At the r2SCAN level, Ta2VPt (Ama2) shows a shear elastic modulus of 112 GPa, an elastic modulus of 288 GPa, a negative ratio of transverse to axial strain of 0.29, a density of 15.6 g/cc, a bulk modulus of elasticity of 227 GPa and a universal anisotropy index A^U of 0.46.